Within MACE-MPA-0 (machine-learned potential), Zr3Sc (space group Pm-3m) is found to have an E<sub>form</sub> of 0.0 eV atom⁻¹.
Within PET-OMAD-S (machine-learned potential), Mo<sub>2</sub>STe<sub>3</sub> (space group P-3m1) (remark: doubtful: it includes the strain energy of another functional's geometry) is found to have an E<sub>form</sub> of -0.4 eV atom⁻¹.
W<sub>4</sub>GaSe<sub>8</sub> (space group F-43m) was studied in SevenNet-l3i5 (machine-learned potential), where its E<sub>form</sub> equals -0.4 eV atom⁻¹.
WMo<sub>2</sub>N<sub>3</sub> (space group P-3m1) was studied in DFT (LDA), where its E<sub>form</sub> equals -1.0 eV atom⁻¹.
CdAl<sub>2</sub>SnO<sub>6</sub> (space group P-3m1) was studied in revTPSS (remark: doubtful: it includes the strain energy of another functional's geometry), where its E<sub>form</sub> equals -2.1 eV atom⁻¹.
Within DFT-PBE, LaFePtSi<sub>2</sub> (space group I-4m2) is found to have an E<sub>form</sub> of -0.8 eV atom⁻¹.
Within r2SCAN+rVV10, HgF2 (space group P42/mnm) (remark: doubtful: it includes the strain energy of another functional's geometry) is found to have an E<sub>form</sub> of -1.6 eV atom⁻¹. Experimentally, HgF2 (Fm-3m) has a formation enthalpy of -100 kcal/mol (298 K).
Within PET-OMAD-S (machine-learned potential), NaLiSc<sub>2</sub>S<sub>4</sub> (space group P4/mmm) is found to have an E<sub>form</sub> of -1.7 eV atom⁻¹.
LaSr<sub>2</sub>NbO<sub>6</sub> (space group P4/mmm) was studied in DFT (r2SCAN), where its E<sub>form</sub> equals -3.0 eV atom⁻¹.
Within DFT-PBEsol, AlB<sub>2</sub>P<sub>2</sub>As (space group I-4m2) is found to have an E<sub>form</sub> of -0.2 eV atom⁻¹.
Within DFT (LDA), Sn<sub>3</sub>GeO<sub>4</sub> (space group Cm) is found to have an E<sub>form</sub> of -1.5 eV atom⁻¹.
NiAs-type CrAs (space group P63/mmc) was studied in DFT (r2SCAN) (remark: doubtful: it includes the strain energy of another functional's geometry), where its E<sub>form</sub> equals -0.3 eV atom⁻¹.